DFT results

formula  space group  case  method  remark  result
ordered Hg0.5Cd0.5Te  P3m1  missing mercury atom (v_Hg)  r2SCAN+rVV10 with HSE06 band edges  further charges may be stable  transition level above valence band (0/-2) 0.27 eV; transition level below conduction band (0/-2) 0.34 eV
rubidium cadmium chloride (RbCdCl3)  Pnma  interstitial rubidium (Rb_i)  HSE06  further charges may be stable  transition level above valence band (+1/0) 4.18 eV; transition level below conduction band (+1/0) 0.93 eV